DFT results

MoBr3 surface species on a Mo5Si3(110) slab with silicon termination | detailed balance with unit sticking on optB88-vdW//rev-vdW-DF2 (remark: the same calculation in rev-vdW-DF2 missed its lab check on binding energies) | lg(k_des/s⁻¹) at T = 200 °C -34.7 | lg(k_des/s⁻¹) at T = 300 °C -25.4 | lg(k_des/s⁻¹) at T = 400 °C -18.9
α-quartz germanium dioxide, Pt_i migration, path: the lowest for long-range travel along one line, charge +2 | DFT-r2SCAN (remark: a rival form or path lies close; not checked against measurements) | E_m(ΔV/V_0 = -1.5%, hydrostatic strain) 1.079 eV | E_m(ΔV/V_0 = +1.5%, hydrostatic strain) 0.999 eV | migration energy at -2% biaxial strain in the (001) plane 1.137 eV | migration energy at +2% biaxial strain in the (001) plane 0.941 eV | diffusion barrier for the most favourable orientation under uniaxial [100] loading, strain -1% 1.081 eV | diffusion barrier for the most favourable orientation under uniaxial [100] loading, strain +1% 1.033 eV
*HCOOH → *HCOO + *H on CO*-precovered Mo(110), 7.1 CO* nm⁻², 1.12 nm² cell | rev-vdW-DF2 (remark: not checked against measurements) | reaction energy relative to isolated adsorbed species, without coadsorbate interactions -0.81 eV
reaction (Cp)* → cyclo[CCHCHCHCH]* + H* on Mo/Si-terminated tetragonal MoSi2(110) | optB88-vdW//rev-vdW-DF2 (remark: not checked against measurements) | reaction energy relative to isolated adsorbed species, without coadsorbate interactions -0.03 eV
OH- and NH-covered beta-phase Si3N4(0001) (6.0 and 6.0 per nm², respectively), In atom (bonded to 3 C, and to O of the surface) of intact adsorbed InMe3, coverage 0.67 per nm² | PBEsol ΔSCF on r2SCAN+rVV10 geometries (remark: its lab check passed, but had no case like this; the surface is metastable, as it has a lower form; its calibration, in a metal, may not carry over) | binding energy E_b of the indium 3d5/2 level with respect to the vacuum level of the surface without adsorbates (calibrated to one measured line) 449.48 eV
InGaZnO4 in the amorphous state, O atom (bonded to 2 Ga and 1 Zn; 3.26 Å from the defect) at an O vacancy holding one H (charge -1; as H on metal; the missing O was bonded to 1 Ga and 3 Zn; nearest metals Zn at 1.6 Å, Zn at 1.8 Å, Ga at 1.9 Å, Zn at 2.0 Å and In at 3.4 Å) | HSE06 on r2SCAN geometries (remark: such values missed their lab check; a learned potential made the glass; metals trap two of the electrons, and in HSE06 such forms are almost never as stable as charge +1) | ¹⁷O quadrupole coupling constant (C_Q) 4.54 MHz
Pd segregant at the Ti-terminated Rh(111)/TiN(111) coincidence interface, one solute atom per 1.00 nm², matched at 16:13 surface cells, rotated by 13.9°, TiN strained by -0.4% and -0.4% | RPBE (remark: not checked against measurements; an idealized interface, with no sites tried inside the TiN) | energy change on moving the solute from a substitutional site in bulk Rh to the most stable segregation site -0.15 eV
In-Ga-O in the amorphous phase (In:Ga at. ratio 1:2), In atom (with a share of the trapped electrons; neighbours O at 2.17, 2.19, 2.20 and 2.25 Å; nearest metal In at 2.94 Å; 1.91 Å from the defect) at an O vacancy holding one H (charge -1; as H on metal; the missing O was bonded to 2 In and 1 Ga; nearest metals In at 1.9 Å, In at 1.9 Å, Ga at 1.9 Å, In at 3.3 Å and Ga at 3.5 Å) | DFT-r2SCAN (remark: such values missed their lab check, which had only other elements; a learned potential made the glass; metals trap two of the electrons, and in HSE06 such forms are almost never as stable as charge +1) | C_Q(¹¹⁵In) 276 MHz | electric field gradient asymmetry parameter 0.47
gas-phase conversion of Si(CH3)(OCH3)3 to Si(OCH3)4 via protonolysis by CH3OH with release of CH4 | ωB97X-D3(BJ) | length of the reacting Si–C bond in the first reactant 1.85 angstrom | MBO of the reacting Si–C bond in reactant 1 1.17 | Si partial charge in the first reactant (Hirshfeld scheme) 0.51 e | separation between the H and O atoms of the second reactant's reacting bond 0.96 angstrom | Mayer bond order of the reacting H-O bond in the second reactant 0.98
gas-phase oxidative addition of H2O to the iridium complex Ir(hfac)(CO), yielding IrH(hfac)(OH)(CO), hfac: hexafluoroacetylacetonate | ωB97M-V//ωB97X-D3(BJ) (remark: this method missed its lab check on activation energies) | ΔH‡(298 K) relative to separated reactants on the singlet surface -47.8 kJ/mol
copper (Cu) in Fm-3m, Co_Cu-H_i pair, 108-site supercell, 1.63 Å apart, sharing 3 host neighbours, H beside 3 Cu | PBEsol on rescaled r2SCAN geometries (remark: not checked against measurements; the functionals find different magnetic states) | binding energy E_b (positive values indicate an attractive interaction) 0.040 eV
beryllium (Be) in P63/mmc, in tension along [10-10], other stresses relaxed | RPBE (remark: the same calculation in r2SCAN missed its lab check) | ideal tensile strength (first maximum of the true stress) 28.8 GPa